r2SCAN meta-GGA gives KHgInF₆ (P-31c, trigonal) a m*_DOS (electrons) of 0.73 m_0, a conduction band effective density of states Nc at room temperature of 1.6e+19 cm^-3, an energy distance from the lowest conduction band to the next of 0.44 eV, an effective mass (holes) of 36 m_0, a density-of-states mass md* for holes of 35 m_0 and an effective density of states in the valence band at room temperature of 5.2e+21 cm^-3. r2SCAN meta-GGA predicts that KCuZnF6 (Imma) has a m*_DOS (electrons) of 3.5 m_0, a conduction band effective density of states Nc at room temperature of 1.6e+20 cm^-3, a separation between the lowest conduction band and the next one of the same spin of 0.00 eV, an effective mass (holes) of 2.4 m_0, a density-of-states mass md* for holes of 2.9 m_0 and an effective density of states in the valence band at room temperature of 1.3e+20 cm^-3. r²SCAN+rVV10 predicts that C₁₈H₁₄OS₂ (P-1, triclinic) has a m*_DOS (electrons) of 4.3 m_0, a conduction band effective density of states Nc at room temperature of 2.3e+20 cm^-3, an energy distance from the lowest conduction band to the next of 0.06 eV, an effective mass (holes) of 4.5 m_0, a density-of-states mass md* for holes of 5.2 m_0 and an effective density of states in the valence band at room temperature of 2.9e+20 cm^-3. r²SCAN+rVV10 predicts that Rb3Ce3NpS8 (R-3m) has a m*_DOS (electrons) of 9.3 m_0, a conduction band effective density of states Nc at room temperature of 7.1e+20 cm^-3, a separation between the lowest conduction band and the next one of the same spin of 0.00 eV, a spin splitting between the conduction band edges of 0.77 eV, a density-of-states mass md* for holes of 21 m_0 and an effective density of states in the valence band at room temperature of 2.3e+21 cm^-3. r²SCAN+rVV10 gives (CH₆N₃)(BF₄) (R3m, rhombohedral) a m*_DOS (electrons) of 3.0 m_0, a conduction band effective density of states Nc at room temperature of 1.3e+20 cm^-3, an energy distance from the lowest conduction band to the next of 2.12 eV, an effective mass (holes) of 5.0 m_0, a density-of-states mass md* for holes of 11 m_0 and an effective density of states in the valence band at room temperature of 9.3e+20 cm^-3. r²SCAN+rVV10 predicts that C2H7N4SBr (P-1) has a m*_DOS (electrons) of 6.8 m_0, a conduction band effective density of states Nc at room temperature of 4.4e+20 cm^-3, an energy distance from the lowest conduction band to the next of 0.07 eV, an effective mass (holes) of 3.6 m_0, a density-of-states mass md* for holes of 3.6 m_0 and an effective density of states in the valence band at room temperature of 1.7e+20 cm^-3. r2SCAN meta-GGA gives CaAlPaO5 (C2/c) a m*_DOS (electrons) of 27 m_0, a conduction band effective density of states Nc at room temperature of 3.6e+21 cm^-3, an energy distance from the lowest conduction band to the next of 0.00 eV, an effective mass (holes) of 3.1 m_0, a density-of-states mass md* for holes of 7.0 m_0 and an effective density of states in the valence band at room temperature of 4.7e+20 cm^-3. r²SCAN+rVV10 predicts that Cu₂CdGeTe₃Se (Cm, monoclinic) has a m*_DOS (electrons) of 0.20 m_0, a conduction band effective density of states Nc at room temperature of 2.3e+18 cm^-3, an energy distance from the lowest conduction band to the next of 1.47 eV, an effective mass (holes) of 0.40 m_0, a density-of-states mass md* for holes of 0.73 m_0 and an effective density of states in the valence band at room temperature of 1.6e+19 cm^-3. r2SCAN meta-GGA gives Rb₂IrO₂F₄ (C2/m, monoclinic) a m*_DOS (electrons) of 19 m_0, a conduction band effective density of states Nc at room temperature of 2e+21 cm^-3, a separation between the lowest conduction band and the next one of the same spin of 0.27 eV, a density-of-states mass md* for holes of 20 m_0, an effective density of states in the valence band at room temperature of 2.2e+21 cm^-3 and a splitting between the top valence band and the next same-spin band of 1.05 eV. r²SCAN+U gives La₂MgFeO₆ (C2/m, monoclinic) a m*_DOS (electrons) of 22 m_0, a conduction band effective density of states Nc at room temperature of 2.6e+21 cm^-3, a separation between the lowest conduction band and the next one of the same spin of 1.00 eV, an effective mass (holes) of 6.4 m_0, a density-of-states mass md* for holes of 11 m_0 and an effective density of states in the valence band at room temperature of 9.5e+20 cm^-3. r2SCAN meta-GGA gives barium stannate (R-3m, rhombohedral) a m*_DOS (electrons) of 0.34 m_0, a conduction band effective density of states Nc at room temperature of 4.9e+18 cm^-3, an energy distance from the lowest conduction band to the next of 2.16 eV, an effective mass (holes) of 2.3 m_0, a density-of-states mass md* for holes of 5.9 m_0 and an effective density of states in the valence band at room temperature of 3.6e+20 cm^-3. r2SCAN meta-GGA predicts that LiCu2AsS4 (I-42m) has a m*_DOS (electrons) of 2.2 m_0, a conduction band effective density of states Nc at room temperature of 8e+19 cm^-3, an energy distance from the lowest conduction band to the next of 1.19 eV, an effective mass (holes) of 0.89 m_0, a density-of-states mass md* for holes of 1.7 m_0 and an effective density of states in the valence band at room temperature of 5.8e+19 cm^-3.